When the reaction C5H7O2* + H* → Hacac at a full inhibitor layer of acetylacetone (enol) (bound by Hacac + OH* → C5H7O2* + H2O; 3.0 per nm²) on hydroxylated m-ZrO₂(1̄11) with 4.5 × 10¹⁴ bridging OH/cm² (slab cell with a surface area of 1.33 nm²) is calculated with transition-state theory on ωB97M-V//r²SCAN+rVV10 (remark: r2SCAN+rVV10 missed its lab check on layers' densities and losses; a higher saddle may lie on the way; from a constrained structure, not a true saddle; the loss may only thin the layer; with estimated vibrations), the log10 of the net rate per site in s⁻¹, ignoring competing reactions (150 °C) is -23.3, the log10 of the net rate per site in s⁻¹, ignoring competing reactions (250 °C) is -16.3, the log10 of the net rate per site in s⁻¹, ignoring competing reactions (350 °C) is -11.5 and the log10 of the net rate per site in s⁻¹, ignoring competing reactions (450 °C) is -8.0.
We ran r²SCAN+rVV10 on atomic F adsorbed on amorphous SiO2 with 4.1 OH per nm² (coverage 0.69 per nm²) (remark: this method missed its lab check; one small patch, and a learned potential made the glass; the surface is metastable, as it has a lower form; a bond of the surface opens) and found that its adsorption energy (negative if bound) is -2.01 eV and its adsorption energy (against half a free F2 molecule) is -1.15 eV.
When the reaction O-[C3H9Si]* + Hf(NMe2)4 → O-Hf(NMe2)3* + [C3H9Si]NMe2 (Hf(NMe2)4 = tetrakis(dimethylamido)hafnium) at a full inhibitor layer of chlorotrimethylsilane (bound by SiMe3Cl + H* → SiC3H9* + HCl; 2.5 per nm²), less one molecule per cell, on amorphous HfO₂ film surface with an areal OH density of 6.7/nm² (slab cell with a surface area of 1.19 nm²) is calculated with optB88-vdW//r²SCAN+rVV10 (remark: not checked against measurements; from a constrained structure, not a true saddle; one patch of a glass that a learned potential made; other bonds change too), the transition-state energy (relative to the separated reactants) is -0.39 eV and the activation barrier (from the adsorbed state) is 0.98 eV.
We ran HSE06 on a complex of a tin atom occupying a gallium lattice site and fluorine at an interstitial site in indium gallium zinc oxide (InGaZnO₄) [P2/m] (Ga and Zn ordered in rows, charge +1, spin 1/2, about Cs symmetry, nucleus: Zn with 4 O at 1.96 to 1.99 Å, 3.53 Å from the atom with the most spin, mean of 2 alike) and found that its quadrupole coupling eQVzz/h of ⁶⁷Zn is 7.89 MHz, its field-gradient asymmetry η is 0.81, its net spin on the atom (in its Voronoi cell) is 0.004 electrons, its net s spin on the atom (in its PAW sphere) is -0.002 electrons, its net p spin on the atom (in its PAW sphere) is -0.001 electrons and its net d spin on the atom (in its PAW sphere) is 0.006 electrons.